Computed values

PBEsol+D3(BJ) gives Ga$_2$Al$_3$PSb$_4$ [#160] (remark: doubtful: the gap is so narrow that the bands may be crossed or inverted) a calculated band gap of 0.09 eV.
DD-RSH-CAM gives Mg$_3$Cd$_3$Se$_5$Te [#156] (under uniaxial strain of -2.4% in the [0001] direction, other dimensions fixed) a calculated band gap of 2.01 eV.
HSE06+D3(BJ) gives AsOBr [#129] a calculated band gap of 2.20 eV.
PBEsol+D3(BJ) gives Ga$_3$AlN$_2$SbP [#8] a calculated band gap of 0.00 eV.
r2SCAN+rVV10 gives SnGeSc2S5 [R3m] a calculated band gap of 0.21 eV.
HSE06 hybrid DFT predicts that Sr2BaPbS4 [P2/m] has a calculated band gap of 3.17 eV.
GLLB-SC predicts that ZnTiF6 [Fm-3m] (-3% biaxial strain in the (001) plane) has a calculated band gap of 6.83 eV.
TPSSh gives Sc5InN6 [Pmmm] a calculated band gap of 1.12 eV.